Computed values

PBEsol on rescaled r²SCAN geometries run on trigonal Cu2Al3 in P-3m1, no. 164, free-standing 0.41 nm thick (11-20) film, 2 atomic layers, 300 K, current along [0001] (remark: not checked against measurements) finished: ballistic conductance per width (Fermi level shifted by -0.2 eV) = 3.60 G₀/nm, ballistic conductance per width (Fermi level shifted by -0.1 eV) = 3.68 G₀/nm, ballistic conductance per width (Fermi level shifted by +0.1 eV) = 3.97 G₀/nm, ballistic conductance per width (Fermi level shifted by +0.2 eV) = 3.75 G₀/nm
B3LYP-D4/C-PCM run on first transition state in the aqueous oxidation of the Si-Ge bond of SiH2(OH)-GeH3 (a cluster model of SiGe) by H2O2 with F⁻, 3 further explicit waters, etchant at 1 mol/L, its parts already together, multistep oxidation; at this point: Si-O forms and H transfer finished: Si-Ge distance (bond to the leaving group) = 2.407 Å, magnitude of the imaginary frequency = 73 cm-1, Si-O distance (forming bond) = 2.117 Å, angle between the forming bond and the bond to the leaving group = 84 degrees
r²SCAN+rVV10 run on M-phase (P21/c) HfO2 (-111) film with 6 layers of metal ions and vacuum on both sides, bare, doped with 1 Ta for Hf and 1 N for O per 44 Å² cell, dopants in the middle layers (remark: not checked against measurements) finished: mean change on doping in the bond vectors of cation layer 1 (counted from the surface, mean of both faces) = 0.01 Å, mean change on doping in the bond vectors of cation layer 2 (counted from the surface, mean of both faces) = 0.02 Å, mean change on doping in the bond vectors of cation layer 3 (counted from the surface, mean of both faces) = 0.06 Å
DFT (r2SCAN) run on tetragonal CuAl2 in I4/mcm, no. 140, vacancy-mediated migration of Cd, on Al's site, paired with a vacancy of Al (remark: not checked against measurements; an upper bound; activation energies built on it missed their lab check) finished: migration barrier (along [001]) = 0.97 eV, upper bound on the migration barrier (within the (110) plane) = 1.00 eV, upper bound on the migration barrier (in all three dimensions) = 1.32 eV, top of the highest hop in which the guest moves (above the lowest guest-vacancy pair) = 0.94 eV
r²SCAN ΔSCF on r²SCAN+rVV10 geometries run on bare a-Al2O3, F atom (in CF; bonded to C) of reacted CF2 (split into CF (on Al and O) and F (on Al)), coverage 0.90 per nm² (remark: its lab check passed, but had no case like this; one small patch, and a learned potential made the glass; other products may be lower) finished: core-level F 1s binding energy (from the vacuum level of the adsorbate-free surface, calibrated to one measured line) = 693.29 eV
rev-vdW-DF2 run on atomic Cl adsorbed on Ni-terminated δ-Ni2Si(100) (axes b < a < c) precovered with 5.7 CO per nm², 1.05 nm² cell (remark: this method missed its lab check on clean surfaces) finished: adsorption energy (negative if bound) = -3.24 eV, change in adsorption energy from the clean surface (positive if weaker) = 0.32 eV
HSE06-D3(BJ)//r²SCAN+rVV10 run on fluorinated anatase TiO2(001), with 4.7 terminal F per nm², etch step *TiF + HF(g) → *TiF-F + H (on 1 O) (HF splitting its H-F bond), 1.28 nm² cell (remark: not checked against measurements) finished: adsorption energy before reaction (negative if bound) = -0.35 eV, reaction energy (from the separated reactants to the product) = -0.80 eV
DD-PBE0 on HSE06 geometries run on α-quartz SiO2 in P3221, no. 154, Hg dopant on a Si site (Hg(Si)), charge -1, spin 1/2, about C2 symmetry, nucleus: Si with 4 O at 1.60 to 1.62 Å, 6.23 Å from the atom with the most spin, mean of 2 alike finished: net spin on the atom (in its Voronoi cell) = 0.001 electrons
DFT (r2SCAN) run on Pmc2₁ MgZnO2 with an Sn-for-Zn substitution level of 3.12% (6.6×10²⁰ cm⁻³), ordered alloy, periodic array of neutral dopants, at the undoped r2SCAN lattice, no spin-orbit coupling (remark: not checked against measurements) finished: calculated mean energy of the Sn s level in the gap (above the valence band edge) = 1.87 eV, calculated bottom of the Sn s level in the gap (above the valence band edge) = 1.83 eV, calculated top of the Sn s level in the gap (above the valence band edge) = 1.90 eV, filling of the Sn s level in the gap = 100 %, share on Sn of the Sn s level in the gap = 27 %
DD-r²SCAN run on tetragonal GeO2, Ag dopant on a Ge site (Ag(Ge)), net spin 2 μB at charge -1 and 1 μB at charge -2 (remark: from an extrapolated curve; such barriers missed their lab check, and real ones can be far lower) finished: classical capture barrier from the configuration-coordinate curves (electron capture at charge -1) = 0.07 eV
r²SCAN with semicore states run on amorphous In-Zn oxide (In:Zn = 1:5), O atom (bonded to 1 In and 3 Zn at 1.94 to 2.17 Å), defect-free, quenched sample 5 (remark: such values missed their lab check; a learned potential made the glass) finished: quadrupole coupling C_Q of ¹⁷O = 1.94 MHz
LAK on r²SCAN geometries run on amorphous In-Ga-Zn-O (In:Ga:Zn = 1:3:6), O atom (bonded to 1 In and 3 Zn at 1.92 to 2.24 Å), defect-free, quenched sample 5 (remark: such values missed their lab check; a learned potential made the glass) finished: quadrupole coupling C_Q of ¹⁷O = -2.11 MHz